First-principles data

clean In0.5Ga0.5As(110) surface, recoil ejection of In from the surface, cell 1.46 nm², 0 K, In lying 0.71 Å below the highest atom (3 In-As bonds to the surface) recoiling with 9.646 eV at 50° from the outward normal, azimuth random and open, single trajectory | r²SCAN molecular dynamics (remark: may be off, as the trajectory didn't conserve energy well) | attractive force drawing In back to the surface after 21.21 fs: 1.30 eV/Å | attractive force drawing In back to the surface after 40.77 fs: 0.94 eV/Å | attractive force drawing In back to the surface after 63.86 fs: 0.63 eV/Å | attractive force drawing In back to the surface after 87.7 fs: 0.48 eV/Å | attractive force drawing In back to the surface after 114.83 fs: 0.09 eV/Å | attractive force drawing In back to the surface after 139.7 fs: 0.12 eV/Å